DFT results

N2 adsorbed on Co/Si-terminated CoSi2(110) was studied in rev-vdW-DF2, where its shortest bond from adsorbate N to surface Co equals 1.84 Å and its N-N bond length within the adsorbate equals 1.12 Å.
tBuNH2 adsorbed on bare Co(0001) (associative (non-dissociative) adsorption at 1.19 nm⁻²) was studied in vdW-DF2, where its shortest bond from adsorbate N to surface Co equals 2.25 Å.
NO adsorbed on Co/Si-terminated CoSi(100) was studied in rev-vdW-DF2, where its shortest bond from adsorbate N to surface Co equals 1.65 Å and its N-O bond length within the adsorbate equals 1.17 Å.